crystal  symmetry  system  functional  remark  result
CO2 on the Al-terminated (110) surface of D0₂₃ ZrAl3  -  -  optB88-vdW//rev-vdW-DF2  the same calculation in rev-vdW-DF2 missed its lab check  adsorption energy (negative if bound) -1.07 eV; formation energy (against H2O(g), CH4(g) and H2(g)) 0.80 eV
bare anatase TiO2(101)  -  reaction Sn(NMe2)4 → Sn(NMe2)3* + NMe2* (dissociative adsorption), 1.16 nm² cell  HSE06-D3(BJ)//r²SCAN+rVV10  -  theoretical gap of the thin slab with its surface states (before the step) 4.04 eV; highest occupied level of the slab (before the step, relative to vacuum) -8.58 eV; lowest unoccupied level of the slab (before the step, relative to vacuum) -4.55 eV; theoretical gap of the thin slab with its surface states (with the products adsorbed) 2.17 eV
bare GaAs(110)  -  C atom (bonded to H and 2 C) of intact adsorbed hexafluoroacetylacetone (enol), coverage 0.74 per nm²  PBEsol ΔSCF on r²SCAN+rVV10 geometries  not checked against measurements  core-level C 1s binding-energy shift (relative to C bonded to H and 2 C in gaseous Hhfac) -2.78 eV
amorphous In-Ga-Zn oxide (In:Ga:Zn = 1:1:2)  -  Ga atom (with a share of the trapped electrons; neighbours O at 1.89, 1.91 and 1.92 Å; nearest metal Zn at 2.45 Å; 3.36 Å from the defect) at interstitial H (charge -1; as a hydroxyl; nearest metals Zn at 2.5 Å, Zn at 2.6 Å, Ga at 2.7 Å, In at 2.9 Å and Zn at 3.0 Å)  HSE06 on r²SCAN geometries  such values missed their lab check; a learned potential made the glass; metals trap two of the electrons, and in HSE06 such forms are almost never as stable as charge +1; includes a lasting rearrangement of the glass  quadrupole coupling C_Q of ⁷¹Ga -22.2 MHz; field-gradient asymmetry η 0.34
aqueous conversion of [Y(C10H12N2O8)(H2O)2]⁻ (dodecahedral, singlet, ligand bound by 2 amine N and 4 carboxyl O) to [Y(C10H12N2O8)(H2O)]⁻ (pentagonal bipyramidal, singlet, ligand bound by 2 amine N and 4 carboxyl O)  -  balanced by liquid water; ligand, in any protonation state: ethylenediaminetetraacetate  r²SCAN-D4/SMD//B3LYP-D4 with no outer waters  not checked against measurements  standard Gibbs energy change at 25 °C 11.6 kJ/mol
amorphous In-Zn oxide (In:Zn = 2:1)  -  In atom (neighbours O at 2.10, 2.13, 2.16, 2.16, 2.22 and 2.54 Å; nearest metal In at 3.13 Å; 2.95 Å from the defect) at interstitial H (charge +1; as a hydroxyl; nearest metals In at 2.6 Å, Zn at 2.6 Å, In at 2.7 Å, In at 2.7 Å and In at 3.0 Å)  HSE06 ΔSCF on r²SCAN geometries  not checked against measurements; a learned potential made the glass; includes a lasting rearrangement of the glass; without the cell's charged background, about 0.2 eV higher per unit of positive charge  core-level In 3d binding-energy shift (relative to its element's mean in the defect-free film) -0.02 eV
dissociation of adsorbed MoO2Cl2 into adsorbed MoOCl2 and O on the Cl-covered, Si-terminated Mo3Si(110) surface (7.4 Cl nm⁻²)  -  cell cross-section 1.35 nm^2  RPBE//rev-vdW-DF2  the layer rearranges into a higher form than its reference, and a lower one may exist; any barrier to entering the layer is left out  energy of the transition state relative to the gas-phase reactant 2.02 eV
alpha-quartz silicon dioxide  P3221  interstitial B atom (B_i), M_tot = 0 μ_B at q = -1, M_tot = 1 μ_B at q = -2, metastable state at q = -2  HSE06  such barriers missed their lab check, and real ones can be far lower  classical capture barrier from the configuration-coordinate curves (electron capture at charge -1) 0.22 eV; Marcus capture barrier (electron capture at charge -1) 0.20 eV
β-Si3N4(0001) with 6.0 NH2/nm² and 6.0 NH/nm²  -  band of the symmetric N-H stretch of NH2 bonded to Si (one mode per cell) at the reacting site after the step N-H* + HfBr4 → N-HfBr3* + HBr, supercell cross-section 1.5 nm²  rev-vdW-DF2  not checked against measurements; the product may have lower forms  infrared intensity (per cell, field normal to the surface) 1.5 km/mol
a-In–Ga–Zn–O with cation ratio In:Ga:Zn = 2:1:1  -  Ga atom (bonded to 4 O and 1 H; to 5 O without the defect; 2.02 Å from the defect) at an O vacancy holding one H (charge -1; as H on metal; the missing O was bonded to 1 In and 2 Ga; nearest metals Ga at 1.9 Å, Ga at 2.0 Å, In at 2.3 Å, In at 3.0 Å and Zn at 3.5 Å)  r²SCAN  not checked against measurements; a learned potential made the glass; it may ionize in a larger cell; metals trap two of the electrons, and in HSE06 such forms are almost never as stable as charge +1; without the cell's charged background, about 0.2 eV higher per unit of positive charge; with the core hole its sign may differ  initial-state Ga 1s binding-energy shift (relative to its element's mean in the defect-free film) 0.13 eV; initial-state Ga 1s binding-energy shift (relative to the same atom without the defect) 0.42 eV
IrO2  P42/mnm  N trapped at a vacancy of Ir, N next to 1 O, host O displaced off the lattice sites, including the vacancy's formation, N taken from N2 gas, removed Ir referred to the pure element  r²SCAN  not checked against measurements  solution energy (without zero-point energy) 5.17 eV; solution energy (with zero-point energy) 5.24 eV
clean (10-10) surface of wurtzite ZnO  -  Ti atom (in C9H21O3Ti; bonded to 3 O, and to 2 O and Zn of the surface) of the adsorbed product of the step Ti(OiPr)4 → Ti(OiPr)3* + OiPr*, surface concentration Γ = 0.75 nm⁻²  r²SCAN on r²SCAN+rVV10 geometries  the product may have lower forms  Bader charge of Ti (ground state) 2.26 e